Computed values

shorted FeCAP made of (111)-oriented Pca21 Hf0.5Zr0.5O2 and Ru(0001) electrodes, 6 cation planes thick, ordered alloy, hcp Ru strained to fit the film, abrupt single-domain model, polarization counted from cubic fluorite, polarized from bottom to top, with one O vacancy in the outermost layer at the top interface, one per 45 Å², neutral cell, planes counted from the interface that the polarization points away from
functional: r2SCAN+rVV10
remark: not checked against measurements
layer-resolved defect-induced band shift vs. E_F (cation layer 1): -0.02 eV
layer-resolved defect-induced band shift vs. E_F (cation layer 2): -0.05 eV
layer-resolved defect-induced band shift vs. E_F (cation layer 3): -0.08 eV
layer-resolved defect-induced band shift vs. E_F (cation layer 4): -0.10 eV
layer-resolved defect-induced band shift vs. E_F (cation layer 5): -0.11 eV
layer-resolved defect-induced band shift vs. E_F (cation layer 6): -0.02 eV

a shorted capacitor of polar (Pca21) Hf0.5Zr0.5O2 (111) between Rh(111) electrodes, 6 cation planes thick, ordered alloy, fcc Rh strained to fit the film, abrupt single-domain model, polarization counted from cubic fluorite, polarized from bottom to top, with one O vacancy just above cation plane 5 from the bottom (by its place in the cubic fluorite), on a site that is threefold in the bulk, one per 45 Å², neutral cell, planes counted from the interface that the polarization points away from
functional: r2SCAN+rVV10
remark: not checked against measurements; the defect is spread over several sites
layer-resolved defect-induced band shift vs. E_F (cation layer 1): -0.13 eV
layer-resolved defect-induced band shift vs. E_F (cation layer 2): -0.26 eV
layer-resolved defect-induced band shift vs. E_F (cation layer 3): -0.40 eV
layer-resolved defect-induced band shift vs. E_F (cation layer 4): -0.55 eV
layer-resolved defect-induced band shift vs. E_F (cation layer 5): -0.72 eV
layer-resolved defect-induced band shift vs. E_F (cation layer 6): 0.00 eV

short-circuited TiN(111)/Hf0.5Zr0.5O2(001)/TiN(111) capacitor with a polar Pca2_1 film and Ti-terminated electrodes, 8 cation planes thick, ordered alloy, rock-salt TiN strained to fit the film, abrupt single-domain model, polarization counted from cubic fluorite, polarized from bottom to top, with one O vacancy between cation planes 5 and 6 from the bottom, on a site that is fourfold in the bulk, one per 79 Å², neutral cell, planes counted from the interface that the polarization points away from
functional: r2SCAN+rVV10
remark: not checked against measurements; the film became distorted at an interface
layer-resolved defect-induced band shift vs. E_F (cation layer 1): -0.01 eV
layer-resolved defect-induced band shift vs. E_F (cation layer 2): -0.02 eV
layer-resolved defect-induced band shift vs. E_F (cation layer 3): -0.01 eV
layer-resolved defect-induced band shift vs. E_F (cation layer 4): -0.01 eV
layer-resolved defect-induced band shift vs. E_F (cation layer 5): 0.09 eV
layer-resolved defect-induced band shift vs. E_F (cation layer 6): 0.09 eV

shorted FeCAP made of (001)-oriented Pca21 Hf0.5Zr0.5O2 and Mo(110) electrodes, 8 cation planes thick, ordered alloy, bcc Mo strained to fit the film, abrupt single-domain model, polarization counted from cubic fluorite, polarized from bottom to top, with one O moved from the film's outermost layer into the electrode at the top interface, one per 79 Å², neutral cell, planes counted from the interface that the polarization points away from
functional: r2SCAN+rVV10
remark: not checked against measurements
layer-resolved defect-induced band shift vs. E_F (cation layer 1): 0.01 eV
layer-resolved defect-induced band shift vs. E_F (cation layer 2): 0.04 eV
layer-resolved defect-induced band shift vs. E_F (cation layer 3): 0.06 eV
layer-resolved defect-induced band shift vs. E_F (cation layer 4): 0.08 eV
layer-resolved defect-induced band shift vs. E_F (cation layer 5): 0.09 eV
layer-resolved defect-induced band shift vs. E_F (cation layer 6): 0.09 eV

a shorted capacitor of polar (Pca21) Hf0.5Zr0.5O2 (001) between O-ended IrO2(100) electrodes, 8 cation planes thick, ordered alloy, rutile IrO2 strained to fit the film, abrupt single-domain model, polarization counted from cubic fluorite, polarized from bottom to top, with one O vacancy in the outermost layer at the top interface, one per 79 Å², neutral cell, planes counted from the interface that the polarization points away from
functional: r2SCAN+rVV10
remark: not checked against measurements; the film became distorted at an interface
layer-resolved defect-induced band shift vs. E_F (cation layer 1): -0.02 eV
layer-resolved defect-induced band shift vs. E_F (cation layer 2): -0.02 eV
layer-resolved defect-induced band shift vs. E_F (cation layer 3): -0.03 eV
layer-resolved defect-induced band shift vs. E_F (cation layer 4): -0.05 eV
layer-resolved defect-induced band shift vs. E_F (cation layer 5): -0.06 eV
layer-resolved defect-induced band shift vs. E_F (cation layer 6): -0.08 eV

a shorted capacitor of polar (Pca21) Hf0.5Zr0.5O2 (001) between RuAl(110) electrodes, 8 cation planes thick, ordered alloy, CsCl-type RuAl strained to fit the film, abrupt single-domain model, polarization counted from cubic fluorite, polarized from bottom to top, with one O vacancy in the outermost layer at the top interface, one per 79 Å², neutral cell, planes counted from the interface that the polarization points away from
functional: r2SCAN+rVV10
remark: not checked against measurements
layer-resolved defect-induced band shift vs. E_F (cation layer 1): 0.00 eV
layer-resolved defect-induced band shift vs. E_F (cation layer 2): 0.00 eV
layer-resolved defect-induced band shift vs. E_F (cation layer 3): 0.00 eV
layer-resolved defect-induced band shift vs. E_F (cation layer 4): 0.00 eV
layer-resolved defect-induced band shift vs. E_F (cation layer 5): 0.00 eV
layer-resolved defect-induced band shift vs. E_F (cation layer 6): -0.02 eV

shorted Hf0.5Zr0.5O2-based FeCAP (Pca21 phase, (111) orientation) with Pt(111) electrodes, 6 cation planes thick, ordered alloy, fcc Pt strained to fit the film, abrupt single-domain model, polarization counted from cubic fluorite, polarized from bottom to top, with one O vacancy in the outermost layer at the top interface, one per 45 Å², neutral cell, planes counted from the interface that the polarization points away from
functional: r2SCAN+rVV10
remark: not checked against measurements; an electrode reconstructed
layer-resolved defect-induced band shift vs. E_F (cation layer 1): -0.05 eV
layer-resolved defect-induced band shift vs. E_F (cation layer 2): -0.09 eV
layer-resolved defect-induced band shift vs. E_F (cation layer 3): -0.12 eV
layer-resolved defect-induced band shift vs. E_F (cation layer 4): -0.13 eV
layer-resolved defect-induced band shift vs. E_F (cation layer 5): -0.15 eV
layer-resolved defect-induced band shift vs. E_F (cation layer 6): -0.07 eV

short-circuited TaN(111)/Hf0.5Zr0.5O2(001)/TaN(111) capacitor with a polar Pca2_1 film and Ta-terminated electrodes, 8 cation planes thick, ordered alloy, rock-salt TaN strained to fit the film, abrupt single-domain model, polarization counted from cubic fluorite, polarized from bottom to top, with one O vacancy in the outermost layer at the top interface, one per 79 Å², neutral cell, planes counted from the interface that the polarization points away from
functional: r2SCAN+rVV10
remark: not checked against measurements; an electrode reconstructed
layer-resolved defect-induced band shift vs. E_F (cation layer 1): 0.00 eV
layer-resolved defect-induced band shift vs. E_F (cation layer 2): -0.01 eV
layer-resolved defect-induced band shift vs. E_F (cation layer 3): -0.02 eV
layer-resolved defect-induced band shift vs. E_F (cation layer 4): -0.03 eV
layer-resolved defect-induced band shift vs. E_F (cation layer 5): -0.04 eV
layer-resolved defect-induced band shift vs. E_F (cation layer 6): -0.05 eV

hexagonal wurtzite Al0.67Sc0.33N(0001) slab between the Si-terminated (111) surfaces of two NiSi2 electrodes shorted together, 8 cation planes thick, ordered alloy with zigzag chains of the rarer cation, fluorite-type NiSi2 strained to fit the film, abrupt single-domain model, polarized from bottom to top, with one N vacancy in the outermost layer at the bottom interface, one per 83 Å², neutral cell, planes counted from the interface that the polarization points away from
functional: r2SCAN+rVV10
remark: not checked against measurements
layer-resolved defect-induced band shift vs. E_F (cation layer 1): -0.05 eV
layer-resolved defect-induced band shift vs. E_F (cation layer 2): 0.07 eV
layer-resolved defect-induced band shift vs. E_F (cation layer 3): 0.06 eV
layer-resolved defect-induced band shift vs. E_F (cation layer 4): 0.04 eV
layer-resolved defect-induced band shift vs. E_F (cation layer 5): 0.03 eV
layer-resolved defect-induced band shift vs. E_F (cation layer 6): 0.03 eV